Simulation summary

1. monoclinic Ti6C5O [C2/m]: MACE-MPA-0 (machine-learned potential) formation energy -1.20 eV/atom